Calculated properties

| compound | case | functional | remark | core-level Hf 4f7/2 binding-energy shift (relative to the substrate's own line) [eV] | initial-state part of the Hf 4f7/2 shift (relative to the substrate's own line) [eV] | final-state (screening) part of the Hf 4f7/2 shift (relative to the substrate's own line) [eV] |
|---|---|---|---|---|---|---|
| amorphous HfO2 surface with F at an areal density of 6.7 atoms/nm² | surface Hf atom (bonded to 5 O and F, and to F of the adsorbate; 3.3 Å below the adsorbate-free surface's top heavy atom) beside intact adsorbed MoF6, 0.84 nm⁻² coverage | r2SCAN ΔSCF on r2SCAN+rVV10 geometries | its lab check passed, but had no case like this; one small patch, and a learned potential made the glass; the surface is metastable, as it has a lower form; a bond of the surface opens; less sure for a transition metal in a compound | 0.52 | 0.39 | 0.13 |